- (101) surface of α-cristobalite SiO2 with 4.9 Q³ silanols/nm², band of the Si-O stretch of O bonded to Hf and Si (mixed with the Hf-O stretch of O bonded to Hf and Si; one mode per cell) at the reacting site after the step Hf-O-H* + ZnEt2 → Hf-O-ZnEt* + C2H6 (earlier: HfCl4 binds at O-H and loses Cl as HCl, then H2O replaces the grafted group's Cl with OH, releasing HCl (three times)), 1.6 nm² supercell: r²SCAN+rVV10 (remark: the product may have lower forms) mean length of the stretching bonds 1.610 Å, Cartesian force constant between the bond's two atoms (along the bond) 26.4 eV/Å², share of the named motion in the band 60 %